Simulation summary

crystal & space group & system & theory & remark & result & lab value \\
\hline
Ba2SnTe3 & C2/c & - & DFT (LDA) & - & calculated band-gap energy 1.50 eV & - \\
SnPb3 & Pmmn & - & hybrid DFT (HSE06) & - & calculated band-gap energy 0.00 eV & - \\
NiSi2 & Fm-3m & -0.75% biaxial strain in the (001) plane & DFT (PBEsol) & without LO-TO splitting & highest Γ-point phonon frequency 339 cm⁻¹ & - \\
trigonal Bi1 O6 P1 Sr1 & P312, no. 149 & - & CAM-B3LYP & - & calculated band-gap energy 5.95 eV & - \\
monoclinic Ag1 Al5 Co2 Ni2 & P2/m, no. 10 & - & DFT (PBEsol) & - & volume 12.4 Å³ per atom & - \\
orthorhombic Ag2 Al1 Cu2 & Imm2, no. 44 & -3% axial strain in the [100] direction & DFT (r2SCAN) & - & lattice constant a 2.800 Å; lattice constant b 3.636 Å; unit-cell edge length c 14.12 Å; volumetric mass density 8.539 g cm⁻³; mean nearest-neighbour distance 2.661 Å; shortest Al–neighbor distance in the first coordination shell 2.607 Å & - \\
PbBr2 & R-3m & - & DFT (LDA) & - & effective mass of electrons 0.42 m_e & - \\
orthorhombic Ag1 Cu4 Ga2 Li1 S8 & Amm2, no. 38 & +2% (010) biaxial strain, out-of-plane dimension fixed & DFT (LDA) & - & mean density of states in a window of roughly ±0.4 eV centred on E_F 0.664 states/eV per atom & - \\
CaAuP & I-4m2 & - & DFT (r2SCAN) & without LO-TO splitting & highest Γ-point phonon frequency 354 cm⁻¹ & - \\
L10 TiIr & - & ε = -2.4% along [001], all other strain components zero & HSE12s+SOC & - & mean density of states in a window of roughly ±0.2 eV centred on E_F 0.619 states/eV per atom; Fermi-surface average of v_F 5.368 10⁵ m/s; applied uniaxial stress (σ > 0 for tension) -9.942 GPa & - \\
tetragonal Fe1 Ni4 & I4/m, no. 87 & - & hybrid DFT (HSE06) & - & mean density of states in a window of roughly ±0.2 eV centred on E_F 0.327 states/eV per atom; spin polarization ratio near the Fermi energy -40.49 %; largest local magnetic moment (spin contribution) 3.402 Bohr magnetons & - \\
cubic Co1 Ni2 Pb1 & F4̄3m, no. 216 & fixed Ni₂CoSn cell & DFT (r2SCAN) & - & mean density of states in a window of roughly ±0.2 eV centred on E_F 0.855 states/eV per atom; Fermi-surface average of v_F 4.025 10⁵ m/s; spin polarization ratio near the Fermi energy -50.01 %; largest local magnetic moment (spin contribution) 1.665 Bohr magnetons & - \\
alpha-tungsten hexachloride & - & [11̄00], [112̄0] shear strain component = +2.25% & DFT (LDA) & doubtful & effective mass of electrons 1.48 m_e & - \\
trigonal Hf2 Li1 N3 & P3̄m1, no. 164 & - & BEEF-vdW & - & minimum optical phonon frequency ω_min at the Γ point (imaginary modes negative) 67.73 cm⁻¹ & - \\
monoclinic Pt1 Se6 Sn1 Ti1 & Cm, no. 8 & - & r2SCAN+rVV10 & doubtful & directional harmonic mean hole mass ⟨1/m_h*⟩⁻¹ 0.517 m_e & - \\
hexagonal In1 V3 & P6₃/mmc, no. 194 & - & hybrid DFT (HSE06) & - & calculated band-gap energy 0.00 eV & In1 V3 (phase not stated): band gap 0 eV (a metal, no gap) \\
palmierite-type barium orthovanadate & - & (0001) biaxial strain, ε = -1% & DFT (r2SCAN) & - & calculated min. direct gap 4.335 eV & unstrained Ba3V2O8 (rhombohedral, R-3m): optical gap 4.0 eV (fundamental absorption boundary, optical absorption) \\
trigonal Ba3 O1 S2 & P3̄m1, no. 164 & P3̄m1 configuration, 17% heteroatomic pairs & r2SCAN0 & - & calculated band-gap energy 3.93 eV & - \\
hexagonal germanium oxide & - & +0.75% axial strain in the [11̄00] direction & rigid-ion Morse (force field) & - & strain energy per atom 0.127 meV atom⁻¹; applied uniaxial stress (σ > 0 for tension) 0.281 GPa & - \\
hexagonal B1 Pt2 & P6₃/mmc, no. 194 & - & DFT (LDA) & - & mean density of states in a window of roughly ±0.2 eV centred on E_F 0.570 states/eV per atom & - \\
rhombohedral Pb1 Se1 Sn1 Te1 & R3m, no. 160 & - & HISS & - & calculated band-gap energy 0.47 eV & - \\
triclinic In1 Se2 & P1, no. 1 & - & hybrid DFT (HSE06) & - & volumetric mass density 4.958 g cm⁻³; mean nearest-neighbour distance 2.498 Å; lattice constant a 4.116 Å; lattice constant b 6.409 Å; unit-cell edge length c 7.449 Å; average nearest-neighbor distance at the 4-coordinate In site 2.620 Å & - \\
SrPtO3 & Imma & - & hybrid DFT (HSE06) & - & calculated band-gap energy 1.40 eV & - \\
rhombohedral CrF₆ (chromium hexafluoride) & R3̄, no. 148 & at 4 GPa & r2SCAN+rVV10 & - & volume 10.4 Å³ per atom & - \\